DFT results

When BaAl2Sn2O8 [P-3] is calculated with LAK, the hole eff. mass (directional harmonic avg.) is 7.556 m_e.
We ran DFT-r2SCAN on In4GaScN6 [P3] and found that its V/N is 14.7 Å3/atom.
When MnCo4Pd4 [I4/mmm] is calculated with MACE-MPA-0 (machine-learned potential), the isotropic shear modulus μ (Hill approximation) is 71.02 GPa, the Young's modulus (Voigt–Reuss–Hill average) is 186.4 GPa, the elastic stiffness c11 is 279.7 GPa, the elastic stiffness c12 is 78.90 GPa, the elastic stiffness c13 is 136.7 GPa and the elastic stiffness c33 is 226.3 GPa.
When NaAcFeH6 [P3m1] is calculated with DFT-PBEsol, the minimum optical phonon frequency ω_min at the Γ point (imaginary modes negative) is 144.4 1/cm.